First-principles data

a-Al₂O₃ with a surface OH coverage of 7.2 per nm², reaction C4H12NOSi* + H2O → C4H13NOSi + OH* at a full inhibitor layer of bis(dimethylamino)dimethylsilane (bound by SiMe2(NMe2)2 + H* → SiC4H12N* + C2H7N; 1.8 per nm²), 1.11 nm² cell
functional: r2SCAN+rVV10
remark: one patch of a glass that a learned potential made; the slab has a lower form
atoms-in-molecules (AIM) charge of the reacting Al atom at the transition state: 2.60 e
atoms-in-molecules (AIM) charge of the reacting H atom at the transition state: 0.63 e